Task: estimate the r2SCAN+rVV10 result for single-layer WSe2 capped with one H-WSTe layer (Te-W-S, S outermost) in AbA-BaB stacking order (registry given bottom first, anions in caps, strained to a shared lattice constant a) (remark: not checked against measurements).
Answer: VB edge position at Γ relative to E_vac on the upper side -5.946 eV, layer 1 character of the valence-band maximum (bottom layer = 1) 2 %, layer 2 character of the valence-band maximum (bottom layer = 1) 98 %, K-point conduction-band minimum (CBM) measured from the upper-surface vacuum level -5.157 eV, share of the CBM partial charge density in layer 1 from the bottom 100 % and share of the CBM partial charge density in layer 2 from the bottom 0.00 %

Q: What does HSE06 on r2SCAN+rVV10 geometries give for a 5-layer stack of MoS2 in AbA BcB CaC AbA CaC stacking (sites lettered from the bottom, anions in capitals) (remark: not checked against measurements)?
A: The VB edge position at Γ relative to E_vac on the upper side is -5.747 eV, the layer 1 character of the valence-band maximum (bottom layer = 1) is 2 %, the layer 2 character of the valence-band maximum (bottom layer = 1) is 13 %, the layer 3 character of the valence-band maximum (bottom layer = 1) is 36 %, the layer 4 character of the valence-band maximum (bottom layer = 1) is 40 % and the layer 5 character of the valence-band maximum (bottom layer = 1) is 10 %.

Task: estimate the optB86b-vdW result for multilayer MoSe2 with 5 layers in AbA–BcB–CaC–AbA–BcB registry (atomic planes listed from the bottom, A/B/C for anions and a/b/c for cations) (remark: not checked against measurements).
Answer: E_VBM − E_vac (top side) -5.267 eV and conduction band minimum relative to the top vacuum level -4.374 eV

Task: estimate the rev-vdW-DF2 result for a parallel-aligned GaS homobilayer with AbbA-BccB stacking order (atomic planes listed from the bottom, A/B/C for anions and a/b/c for cations) (remark: not checked against measurements).
Answer: E_VBM − E_vac (top side) -6.147 eV and conduction band minimum relative to the top vacuum level -4.105 eV

Q: What does r2SCAN+rVV10 give for a 4-layer stack of BN in Ab Bc Ab Bc stacking (sites lettered from the bottom, anions in capitals) (remark: not checked against measurements)?
A: The valence-band maximum (VBM) at K vs. vacuum above the slab is -5.976 eV, the layer 1 character of the valence-band maximum (bottom layer = 1) is 97 %, the layer 2 character of the valence-band maximum (bottom layer = 1) is 0.00 %, the layer 3 character of the valence-band maximum (bottom layer = 1) is 3 %, the layer 4 character of the valence-band maximum (bottom layer = 1) is 0.00 % and the M-point conduction-band minimum (CBM) measured from the upper-surface vacuum level is -1.035 eV.

Task: estimate the HSE06 on r2SCAN+rVV10 geometries result for the SnS-type SnSe monolayer (with +2% strain applied along zigzag at constant armchair lattice parameter, initialized polar and then relaxed) (remark: not checked against measurements).
Answer: valence band maximum relative to the vacuum above (at 0.78 of the way from Γ to X) -4.881 eV and conduction band minimum relative to the vacuum above (at 0.80 of the way from Γ to X) -3.146 eV

Task: estimate the PBEsol with spin-orbit coupling result for an α-In2Se3-type Ga2Se3 monolayer (with -1% biaxial strain applied, after relaxing an initially polar structure, 4-fold metal sites below 6-fold metal sites) (remark: not checked against measurements).
Answer: valence-band maximum (VBM) aligned to the vacuum above the slab (at a fraction 0.28 of the Γ→M line) -5.916 eV and CB minimum w.r.t. the vacuum above the top surface (k at 0.96 of Γ→M) -4.866 eV

Task: estimate the rev-vdW-DF2 with spin-orbit coupling result for a 5-layer stack of WSe2 in AbA BcB AbA BcB CaC stacking (atomic planes listed from the bottom, A/B/C for anions and a/b/c for cations) (remark: not checked against measurements).
Answer: valence-band maximum (VBM) at K vs. vacuum above the slab -5.085 eV, layer 1 character of the valence-band maximum (bottom layer = 1) 0.00 %, layer 2 character of the valence-band maximum (bottom layer = 1) 0.00 %, layer 3 character of the valence-band maximum (bottom layer = 1) 0.00 %, layer 4 character of the valence-band maximum (bottom layer = 1) 1 % and layer 5 character of the valence-band maximum (bottom layer = 1) 99 %

Q: What does HSE06 on r2SCAN+rVV10 geometries give for an antiparallel bilayer of HfSe2 in AbC AcB stacking (at -4% biaxial strain, sites lettered from the bottom, anions in capitals) (remark: not checked against measurements)?
A: The VB edge position at Γ relative to E_vac on the upper side is -5.511 eV, the layer 1 character of the valence-band maximum (bottom layer = 1) is 82 %, the layer 2 character of the valence-band maximum (bottom layer = 1) is 18 %, the M-point conduction-band minimum (CBM) measured from the upper-surface vacuum level is -4.956 eV, the share of the CBM partial charge density in layer 1 from the bottom is 1 % and the share of the CBM partial charge density in layer 2 from the bottom is 99 %.

Task: estimate the LDA result for 2D In2Se3 (monolayer, structure type α-In2Se3) (with -1% biaxial strain applied, after relaxing an initially polar structure, 4-fold metal sites below 6-fold metal sites) (remark: not checked against measurements; another form is lower than the polar one).
Answer: E_VBM − E_vac (top side) -6.416 eV and conduction band minimum relative to the top vacuum level -5.643 eV

Task: estimate the r2SCAN+rVV10 result for 1L-NbOI2 (NbOI2-type) (biaxial strain of -2%, optimized from a polar starting geometry) (remark: not checked against measurements; it has no polar well).
Answer: VB edge position at Γ relative to E_vac on the upper side -5.446 eV and EC(Γ) − E_vac,top -4.485 eV

Task: estimate the rev-vdW-DF2 with spin-orbit coupling result for a parallel-aligned InSe homobilayer with AbbA-BccB stacking order (atomic planes listed from the bottom, A/B/C for anions and a/b/c for cations) (remark: not checked against measurements).
Answer: VB maximum position w.r.t. the vacuum above the slab (at 0.19 of the Γ→K segment) -5.820 eV, layer 1 character of the valence-band maximum (bottom layer = 1) 50 %, layer 2 character of the valence-band maximum (bottom layer = 1) 50 %, EC(Γ) − E_vac,top -4.885 eV, share of the CBM partial charge density in layer 1 from the bottom 48 % and share of the CBM partial charge density in layer 2 from the bottom 52 %

Q: What does optB86b-vdW give for the AbC/AcB structure of antiparallel (AP) bilayer ZrSe2 (under -2% biaxial strain, stacking listed bottom to top, anions in uppercase) (remark: not checked against measurements; rough, as the gap is nearly or fully closed)?
A: The E_VBM − E_vac (top side) is -5.413 eV and the conduction band minimum relative to the top vacuum level is -5.366 eV.

Task: estimate the optB86b-vdW result for a stack of MoSe2, WSe2 and WSe2 (bottom to top) in AbA BaB CbC stacking (sites lettered from the bottom, anions in capitals, strained to a common lattice) (remark: not checked against measurements).
Answer: E_VBM − E_vac (top side) -5.076 eV and conduction band minimum relative to the top vacuum level -3.982 eV

Q: What does rev-vdW-DF2 give for an antiparallel bilayer of boron phosphide on MoS2 in AbA Cb stacking (registry given bottom first, anions in caps, strained to a shared lattice constant a) (remark: not checked against measurements)?
A: The E_VBM − E_vac (top side) is -5.320 eV and the conduction band minimum relative to the top vacuum level is -4.410 eV.

Q: What does r2SCAN+rVV10 give for 4-layer WS2 with AbA BaB AbA BaB stacking (atomic planes listed from the bottom, A/B/C for anions and a/b/c for cations) (remark: not checked against measurements)?
A: The VB edge position at Γ relative to E_vac on the upper side is -5.360 eV, the layer 1 character of the valence-band maximum (bottom layer = 1) is 10 %, the layer 2 character of the valence-band maximum (bottom layer = 1) is 40 %, the layer 3 character of the valence-band maximum (bottom layer = 1) is 40 %, the layer 4 character of the valence-band maximum (bottom layer = 1) is 10 % and the E_CBM at wave vector 0.53 × ΓK w.r.t. the vacuum above the top surface is -4.080 eV.